Compound & Symmetry & System & measured & Theory & Remark & Electron effective mass [electron masses] \\
\hline
NaNbO$_{6}$Sb$_{2}$ & P4mm, no. 99 & at 1 GPa & - & rev-vdW-DF2 & - & 0.55 \\
Mg7SeSTe5 & Cm, #8 & - & - & WC & - & 0.19 \\
ordered Ge$_{0.75}$Si$_{0.25}$O$_{2}$ & P2/m, no. 10 & +2% biaxial strain in the (100) plane & - & revTPSS & - & 0.24 \\
cadmium metastannate & R32, no. 155 & +3% biaxial strain in the (11-20) plane & - & DFT-r2SCAN & - & 0.16 \\
A-type lanthanum oxide & - & +1.5% biaxial strain in the (10-10) plane & - & DFT-PBE & doubtful & 1.39 \\
Ba$_{4}$O$_{15}$PbSn$_{5}$ & P4/mmm, no. 123 & - & - & DFT-PBE & - & 0.16 \\
GaLuO$_{3}$ & C2/m, no. 12 & - & - & DFT-PBEsol & - & 0.34 \\
ZnS & P3m1 & - & ZnS (hexagonal (C6v)): electron mass = 0.28 m_e (single crystal) & revPBE & - & 0.18 \\
Hf$_{3}$N$_{8}$Si$_{3}$ & P$\bar{6}$, no. 174 & - & - & mBJ & - & 0.50 \\
SSeSn & - & 2D slab, +6% biaxial strain in its plane & - & PBEsol+SOC & - & 0.41 \\
AsHLi$_{4}$ & I4$_{1}$/a, no. 88 & -2.25% uniaxial strain along [001] & - & revPBE & - & 0.33 \\
BaHfO2S & P4/mmm & - & - & DFT-r2SCAN & - & 0.40 \\
Ge$_{3}$Hf$_{3}$N$_{8}$ & R3, no. 146 & - & - & DFT (LDA) & - & 0.32 \\
KLaO$_{6}$Ti$_{2}$ & Fm$\bar{3}$m, no. 225 & - & - & PBEsol+U & - & 0.61 \\
In2ScGa2AlN6 & Cm & +1% uniaxial strain along [001], other dimensions held & - & DFT (LDA) & - & 0.20 \\
Al$_{3}$As$_{2}$Sb & P3m1, no. 156 & - & - & DFT-PBE & - & 0.09 \\
SSeTeZn$_{3}$ & P3m1, no. 156 & +0.75% biaxial strain in the (0001) plane & - & PBE+D3(BJ) & - & 0.11 \\
rocksalt sodium bromide & Fm$\bar{3}$m, no. 225 & at 3 GPa & - & DFT-r2SCAN & - & 0.32 \\
C$_{2}$SiTi & Cm, no. 8 & +1.6% biaxial strain in the (001) plane & - & DFT-r2SCAN & doubtful & 6.04 \\
AgLa$_{4}$LiO$_{8}$ & Cmmm, no. 65 & - & - & vdW-DF-cx & - & 2.27 \\
Br$_{3}$Cl$_{3}$CsPtTl & R3m, no. 160 & - & - & DFT (LDA) & - & 0.46 \\
β-NaFeO2-type magnesium silicon nitride & - & +0.8% biaxial strain in the (001) plane & - & DFT-PBE & - & 0.34 \\
S$_{8}$Sn$_{7}$Zn & Cm, no. 8 & - & - & rev-vdW-DF2 & - & 0.39 \\
NaPb2LaTi4O12 & P-42m & - & - & vdW-DF-C09 & - & 0.67 \\
CaLiHSiO4 & P2_1, no. 4 & - & - & PBE+D3(BJ) & - & 0.50 \\
MoS$_{7}$TeW$_{3}$ & - & 2D slab & - & DFT-r2SCAN & - & 0.37 \\
CdAs2 & I4122 & - & electron mass = 0.2 m_e & DFT-PBEsol & doubtful: the gap is so narrow that the bands may be inverted & 0.20 \\
NaBa2Ta3O10 & P4/mmm & - & - & DFT-PBE & - & 0.42 \\
hexagonal potassium antimonide & - & - & - & rSCAN & - & 0.15 \\
molybdenum ditelluride & - & 2D slab, +1.6% uniaxial strain in its plane, at right angles to a shortest lattice vector, other dimensions held & - & DFT (LDA) & - & 0.52 \\
InLuO$_{8}$Ta$_{2}$ & P2, no. 3 & -1.5% biaxial strain in the (001) plane & - & DFT (LDA) & - & 2.15 \\
hexagonal boron nitride & - & - & - & GFN1-xTB (tight binding) & - & 0.71 \\